DFT results

At the r2SCAN+rVV10 level, the (010) facet of tetraarsenic trisulfide (As4S3) in Pnma, no. 62 shows a VBM depth below vacuum of 6.03 eV.

According to r2SCAN+U+rVV10, the (0001) facet of TiGeO3 in R-3, no. 148 has a VBM depth below vacuum of 5.61 eV.

At the r2SCAN+rVV10 level, the (100) facet of Bi2SeS2 in Pnma, no. 62 shows a VBM depth below vacuum of 5.62 eV.

According to r2SCAN, the (111) surface of UN2 in Fm-3m has a VBM depth below vacuum of 5.58 eV.

At the r2SCAN level, the (0001) surface of KPt2S3 in R-3m shows a VBM depth below vacuum of 3.39 eV.

At the r2SCAN+rVV10 level, the (100) facet of KCl5 in P-1, no. 2 shows a VBM depth below vacuum of 7.19 eV.

At the r2SCAN level, the (101) facet of marcasite iron(II) disulfide (non-spin-polarized) shows a VBM depth below vacuum of 4.95 eV.

At the r2SCAN+rVV10 level, the (10-10) facet of calcium hydroxychloride (Ca(OH)Cl) in P6_3mc, no. 186 shows a VBM depth below vacuum of 6.93 eV.

At the r2SCAN level, the (001) facet of potassium dititanate (K2Ti2O5) in C2/m, no. 12 shows a VBM depth below vacuum of 5.31 eV.

According to r2SCAN+rVV10, the (111) facet of radium fluoride (RaF2) in Fm-3m, no. 225 has a VBM depth below vacuum of 7.38 eV.

According to r2SCAN+rVV10, the (001) facet of TlGeS2 in Pnma, no. 62 has a VBM depth below vacuum of 5.31 eV.

At the r2SCAN+rVV10 level, the (111) facet of fluorite-type strontium chloride shows a VBM depth below vacuum of 7.58 eV.

According to r2SCAN, the (0001) facet of MgPtO3 in R-3, no. 148 has a VBM depth below vacuum of 5.85 eV.

According to r2SCAN, the (101) facet of ScAsTe in Pnma, no. 62 has a VBM depth below vacuum of 4.41 eV.

At the r2SCAN level, the (010) surface of KAsO2 in Cc shows a VBM depth below vacuum of 4.71 eV.

According to r2SCAN, the (112) facet of lithium scandium tetrafluoride (LiScF4) in I4_1/a, no. 88 has a VBM depth below vacuum of 9.22 eV.

According to r2SCAN+U, the (100) facet of Mn5O8 in C2/m, no. 12 has a VBM depth below vacuum of 4.75 eV.

At the r2SCAN+rVV10 level, the (100) facet of scandium fluoride (ScF3) in Pm-3m, no. 221 shows a VBM depth below vacuum of 10.02 eV.

According to r2SCAN, the (121) facet of orthorhombic perovskite samarium orthoferrite (remark: 4f levels left out) has a VBM depth below vacuum of 5.31 eV.

According to r2SCAN+rVV10, the (0001) facet of KSrCl3 in R-3, no. 148 has a VBM depth below vacuum of 7.00 eV.

According to r2SCAN, the (001) facet of Ba5Ru2O9(O2) in C2/c, no. 15 has a VBM depth below vacuum of 2.86 eV.

According to r2SCAN, the (01-12) facet of AuScS2 in R-3m, no. 166 has a VBM depth below vacuum of 5.95 eV.

According to r2SCAN, the (201) surface of Ca3CdO4 in Cmmm has a VBM depth below vacuum of 4.39 eV.

At the r2SCAN level, the (01-12) surface of Sr3MgTa2O9 in P-3m1 shows a VBM depth below vacuum of 5.85 eV.